First-principles data

When orthorhombic IrPd (Pmmm) (3 + 3 superlattice) is calculated with PBEsol, the formation energy is 0.05 eV atom⁻¹.
When orthorhombic ZrSnSe₂S₂ (Cmmm) (3 + 3 superlattice) is calculated with SCAN (remark: doubtful: it includes the strain energy of another functional's geometry), the formation energy is -0.88 eV atom⁻¹.
We ran PBEsol on trigonal CdHgZn₂S₂Se₂ (P3m1) (3 + 3 superlattice) and found that its formation energy is -0.54 eV atom⁻¹.
When rhombohedral Zr₃CN (R32) is calculated with LDA (remark: doubtful: it includes the strain energy of another functional's geometry), the formation energy is -1.25 eV atom⁻¹.